Simulation summary

| crystal | symmetry | system | theory | remark | result |
|---|---|---|---|---|---|
| BaO4 | C2/c | - | SevenNet-0 (machine-learned potential) | doubtful: it relaxed to a cell whose proportions differ from the given one's by over 8% | volume per atom 15.4 Å^3/atom |
| Ga2PdSr | R-3m, no. 166 | - | SevenNet-0 (machine-learned potential) | - | volume per atom 22.7 Å^3/atom |
| (100) NiNbSi surface | P4/nmm, no. 129 | 8.8 Å slab | r²SCAN+rVV10 | - | work function Φ 4.45 eV |
| monoclinic lanthanum tantalate | - | - | HSE06 | doubtful: it includes the strain energy of another functional's geometry | formation energy -3.41 eV atom⁻¹ |
| W2GaSi3 | P4mm | neutral Ga vacancy, 24-atom cell | PBEsol | - | electronic density of states near the Fermi level (within about 0.4 eV) 0.481 states/eV per atom |
| (001) AgAu surface | Pmma, no. 51 | 15.0 Å slab | HSE06 | doubtful | electronic density of states near the Fermi level (within about 0.2 eV) 0.239 states/eV per atom |
| Y3FeAl3Sn2 | P-62m | (10-10) surface, 18.6 Å film | HSEsol | - | calculated energy band gap 0.00 eV |
| Sn2Al2Ba | I4/mmm, no. 139 | neutral v(Al), 25-atom simulation cell | PBEsol | - | mean radial displacement of the defect's first coordination shell (positive outward) -0.283 Å; maximum change in position of a host atom 0.312 Å |
| 2H-niobium diselenide | - | W(Nb), on 1 of 8 sublattice sites | r²SCAN+rVV10 | - | electronic density of states near the Fermi level (within about 0.4 eV) 0.607 states/eV per atom |
| Pt3IrSc2 | R-3m, no. 166 | - | PET-OMat-S (machine-learned potential) | - | elastic tensor component C44 71.27 GPa; highest Gamma-point phonon wavenumber of the calculated cell 255.6 cm^-1; Poisson's ratio (Hill) 0.300; longitudinal wave speed cL in a polycrystal 4.658 km s⁻¹; polycrystalline transverse sound velocity 2.490 km s⁻¹; Debye temperature from elastic wave velocities 319.2 K |
| (101) Mn2GeSe4 surface | I-42m, no. 121 | 15.2 Å slab | SevenNet-0 (machine-learned potential) | not the ground state | surface energy σ 0.31 J/m^2 |
| Ni2TiSc | P4/mmm, no. 123 | - | MACE-MPA-0 (machine-learned potential) | - | elastic tensor component C44 38.90 GPa; Poisson's ratio (Hill) 0.357; longitudinal wave speed cL in a polycrystal 5.302 km s⁻¹; polycrystalline transverse sound velocity 2.501 km s⁻¹; Debye temperature from elastic wave velocities 340.6 K |
| vanadium(III) chloride (VCl3) | P-31m, no. 162 | two-dimensional crystal, 1L | r²SCAN+D3(BJ) | - | formation energy -1.60 eV atom⁻¹ |
| HfZrBi | I4mm | (110) surface, 5.3 Å film | HISS | - | work function Φ 3.98 eV |
| CoRh2W | - | film with its surfaces parallel to the (100) planes, t_film ≈ 8 Å, surface ∥ parent {0001}_hex, Mo replacing the outermost Co | HSE06 | doubtful | work function Φ 5.29 eV |
| Au3Cu | P63/mmc, no. 194 | - | r²SCAN | - | ρ_calc 16.80 g/cm3; average nearest-neighbour interatomic distance 2.782 Å; unit-cell parameter a 5.631 Å; unit cell dimension c 4.713 Å; mean interatomic distance between copper and its 12 nearest neighbouring atoms 2.832 Å; mean interatomic distance between gold and its 12 nearest neighbouring atoms 2.841 Å |
| Cd4MnS4Se | I-4 | (100) surface, 4.6 Å film | r²SCAN | - | EA 4.67 eV |
| PtCo4PdCu2 | P4/mmm, no. 123 | - | PBEsol | - | volume per atom 11.9 Å^3/atom |
| Hf2TiN2O3 | Amm2 | neutral O vacancy (site 1 of 4), 48-atom cell, from the pure elements | SevenNet-0 (machine-learned potential) | - | ΔEf 6.59 eV |
| (100) AgPd2Sr2 surface | P4/mbm, no. 127 | 11.1 Å slab | TM | - | electronic density of states near the Fermi level (within about 0.2 eV) 0.406 states/eV per atom |
| Ca2Ni3P4 | P-4m2 | Pt substituting for Ni (site 1 of 3), 1 in 12 | r²SCAN | - | unit-cell parameter a 3.898 Å; unit cell dimension c 9.181 Å; average distance from the dopant site to its 4 nearest neighbors 2.403 Å; change in average atomic volume 1.303 % |
| H6AlO4I | C2/c, no. 15 | Hg(Al), on 1 of 4 sublattice sites | r²SCAN+D3(BJ) | - | M_tot per cell 1 Bohr magnetons; highest spin moment of any atom 0.212 Bohr magnetons |
| (11-20) MoMnP2 surface | P63/mmc, no. 194 | 4.8 Å slab | MACE-MPA-0 (machine-learned potential) | - | surface energy σ 1.89 J/m^2 |
| Cu13Pd3 | Amm2, no. 38 | neutral B(i), in the palladium-rich limit, using a cell of 32 atoms | SCAN+rVV10 | doubtful: it includes the strain energy of another functional's geometry | ΔEf 0.63 eV |